Q: What does a learned potential, on a structure that the potential relaxed and DFT didn't give for Li2NiSi [F-43m]?
A: The MLIP-relaxed volume (no DFT relaxation) is 11.46 Å3/atom, the formation energy from a machine-learning potential on its own relaxed structure without DFT relaxation is -0.338 eV per atom and the MLIP energy above competing phases (MLIP-relaxed structure, no DFT relaxation) is 42 meV atom⁻¹.

Task: estimate the HSEsol result for Cd1 Rb1 Sb1 [P-6m2, No. 187].
Answer: E_f -0.43 eV per atom

Task: estimate the HSE06+D3 result for Pd1 Pt2 S6 [P-1, No. 2].
Answer: calculated electronic band gap 1.70 eV

Task: estimate the GGA-PBEsol result for Be1 Ir1 Lu1 [P6_3/mmc, No. 194].
Answer: direction-averaged CLTE (PBEsol, full QHA, T = 300 K) 9.0 ×10⁻⁶ K⁻¹ and fraction of the positive contribution to thermal expansion canceled by modes with negative Grüneisen parameters at 300 K (PBEsol) 9 %

Q: What does r²SCAN give for Mn4Pt3ThO12 [Im-3]?
A: The mean atomic volume is 10.6 Å3/atom.

Task: estimate the GGA-PBE result for Pd2 Ta1 [Immm, No. 71].
Answer: bulk modulus K 207 GPa

Q: What does GGA-PBE give for Nb3 O6 Y1 [P6_322, No. 182]?
A: The mass density is 5.95 g/cm3, the formation energy ΔEcp relative to the most competing phases is -36 meV atom⁻¹ and the cohesive energy is 7.13 eV per atom.

Q: What does HSE give for Cs1 Li1 Se2 Zn1 [I-4m2, No. 119]?
A: The calculated Eg^dir is 2.98 eV.

Task: estimate the a test of r2SCAN's magnetic order (no splitting calculated) result for TlCuF3 [I4/mcm].
Answer: HSE06 mean altermagnetic band splitting 0.000 eV

Task: estimate the GGA-PBE result for B6 Eu1 W2 [Immm, No. 71].
Answer: bulk modulus K 235 GPa

Q: What does r²SCAN give for Be1 F1 O3 P1 [R3, No. 146]?
A: The net spin moment is 0.00 μ_B/atom.

Task: estimate the GGA-PBE result for Ru1 Sb3 Zr5 [P6_3/mcm, No. 193].
Answer: E_f -0.64 eV per atom

Q: What does r2SCAN+rVV10 give for Mg3 Mn1 O4 [Pmmn, No. 59]?
A: The net spin moment is 0.00 μ_B/atom.

Task: estimate the r²SCAN result for Al2 Cu2 Eu1 [I4/mmm, No. 139].
Answer: E_f -0.32 eV per atom

Task: estimate the GGA-PBE result for B7 N9 Si2 [R3m, No. 160].
Answer: mass density 2.03 g/cm3, formation energy ΔEcp relative to the most competing phases 92 meV atom⁻¹ and cohesive energy 6.67 eV per atom

Task: estimate the HSE result for Ag1 La1 O2 [R-3m, No. 166].
Answer: calculated Eg^dir 4.25 eV

Q: What does r²SCAN give for B2 La1 Ni3 [P6/mmm, No. 191] (NM calculation)?
A: The E_f is -0.31 eV per atom.

Task: estimate the GGA-PBE result for Lu2 Os5 Si2 W1 [P4/mbm, No. 127].
Answer: mean atomic volume 16.1 Å3/atom

Q: What does r²SCAN give for K1 N4 O2 Re3 [Amm2, No. 38]?
A: The calculated Eg^dir is 0.60 eV.

Q: What does r²SCAN give for Cr1 Cu1 O5 V1 [C2/c, No. 15]?
A: The maximum local magnetic moment is 2.31 Bohr magnetons, the magnetisation μ0M is 0.00 T and the FM stabilisation energy against the most favourable competing order is -1 meV per magnetic atom.

Q: What does r²SCAN give for Ca1 K1 Mn1 O4 [Fdd2, No. 43]?
A: The E_f is -2.30 eV per atom.

Q: What does HSE give for PbMnTeO6 [P312]?
A: The calculated electronic band gap is 2.56 eV.

Q: What does r2SCAN+rVV10 give for Cr1 Mn2 O6 Sb1 [R3, No. 146]?
A: The calculated Eg^dir is 1.78 eV.

Q: What does GGA-PBE give for Ag2 Al2 Ba1 [I4/mmm, No. 139]?
A: The mean atomic volume is 24.3 Å3/atom.

Q: What does GGA-PBE give for As3 Ca7 [P6_3mc, No. 186]?
A: The maximum local magnetic moment is 0.12 Bohr magnetons, the magnetisation μ0M is 0.12 T and the FM stabilisation energy against the most favourable competing order is 25 meV per magnetic atom.

Q: What does r2SCAN+rVV10 give for Co2 K1 S4 Tc1 [Cm, No. 8]?
A: The mean atomic volume is 23.5 Å3/atom.

Q: What does r²SCAN give for F1 N2 Tb1 Th1 [P3m1, No. 156]?
A: The mean atomic volume is 15.3 Å3/atom.

Task: estimate the r²SCAN result for Au1 Eu2 Rh3 [R-3m, No. 166].
Answer: mean atomic volume 19.0 Å3/atom

Q: What does r²SCAN give for NbOsSb [F-43m]?
A: The calculated electronic band gap is 0.48 eV.

Task: estimate the r2SCAN+rVV10 result for Br1 Ca2 Cl3 [P2_1/m, No. 11].
Answer: mean atomic volume 23.3 Å3/atom

Q: What does r2SCAN+rVV10 give for Pt3 Sb4 Zr3 [I-43d, No. 220]?
A: The shear elastic modulus is 57 GPa and the elastic modulus is 150 GPa.

Q: What does r²SCAN give for KNa2FeF6 [Fm-3m] (bands: r2scan)?
A: The bandwidth W of the frontier d manifold is 2.65 eV, the largest hopping integral in the frontier d bands is 0.021 eV and the spread in frontier d-orbital energies εd is 2.52 eV.